Computed values

r2SCAN+rVV10 gives YAt2Br (space group C2/m) a me* of 1.20 m_0.

r²SCAN predicts that BaLa2(Te3O8)(TeO3)2 (space group C2/c) has a me* of 4.10 m_0.

r²SCAN gives Ga11O15N (space group P1) a me* of 0.26 m_0.

r2SCAN+U+rVV10 predicts that Sn2MnF6 (space group C2/c) has a me* of 1.00 m_0.

r2SCAN+rVV10 gives CsLiHfSe3 (space group Cmcm) a me* of 0.54 m_0.

r2SCAN+rVV10 gives HfY3Rb3S8 (space group R-3m) a me* of 0.65 m_0.

r²SCAN gives La2BaTeO7 (space group P2_1/c) a me* of 0.87 m_0.

r²SCAN predicts that Rb2CuRhF6 (space group Fm-3m) has a me* of 1.30 m_0.

r²SCAN predicts that BaGe2O2N2 (space group Pbcn) has a me* of 0.67 m_0.

r2SCAN+rVV10 gives CeI2F (space group P6_3/mmc) a me* of 41.00 m_0.

r2SCAN+rVV10 predicts that K2TeCl4 (space group I4/mmm) has a me* of 0.82 m_0.

r2SCAN+U+rVV10 predicts that CrNaRb2Br6 (space group Fm-3m) has a me* of 1.30 m_0.

r²SCAN gives K2Hf2O5 (space group Pnna) a me* of 1.50 m_0.

r2SCAN+U+rVV10 gives TlCuCrCl6 (space group C2) a me* of 26.00 m_0.

r2SCAN+rVV10 gives NaSr2YSe4 (space group P2/m) a me* of 0.45 m_0.

r²SCAN predicts that NbTaLi2Se4 (space group P-6m2) has a me* of 0.59 m_0.